First-principles data

clean Ru(0001) surface, inhibitor layer of hexafluoroacetylacetone (enol) (bound by Hhfac → C5HO2F6* + ½ H2), A = 1.57 nm² per cell by optB88-vdW//r2SCAN+rVV10 (remark: r2SCAN+rVV10 missed its lab check on layers' densities and losses) -> saturation density of molecules, until sites are exhausted or further molecules bind over 2.0 eV more weakly than the first 2.5 molecules per nm²
methyl-functionalized amorphous SiO$_{2}$ (model of SiOCH) with 2.8 Si-CH$_{3}$/nm² and 1.4 OH/nm², inhibitor layer of (tert-butyl)(dimethylamino)dimethylsilane (bound by SiMe2(tBu)(NMe2) + H* → SiC6H15* + C2H7N), A = 1.45 nm² per cell by HSE06-D3(BJ)//r2SCAN+rVV10 (remark: r2SCAN+rVV10 missed its lab check on layers' densities and losses; one more molecule would fit; one patch of a glass that a learned potential made; the slab may have a lower form) -> saturation density of molecules, until sites are exhausted or further molecules bind over 0.6 eV more weakly than the first 0.7 molecules per nm²
clean Cu(111) surface, inhibitor layer of octylphosphonic acid (bound by OctPO3H2 → PC8H18O3* + ½ H2), A = 1.48 nm² per cell by rev-vdW-DF2//r2SCAN+rVV10 (remark: r2SCAN+rVV10 missed its lab check on layers' densities and losses) -> saturation density of molecules, until sites are exhausted or further molecules bind over 1.4 eV more weakly than the first 5.4 molecules per nm²
amorphous Al$_{2}$O$_{3}$ with 7.2 OH per 100 Å² of surface, inhibitor layer of trimethylamine (bound by NMe3 → NMe3*), A = 1.11 nm² per cell by optB88-vdW//r2SCAN+rVV10 (remark: r2SCAN+rVV10 missed its lab check on layers' densities and losses; another form might fill its gaps; one patch of a glass that a learned potential made; the slab has a lower form; this layer may not form) -> saturation density of molecules, until sites are exhausted or further molecules bind over 0.5 eV more weakly than the first 0.9 molecules per nm²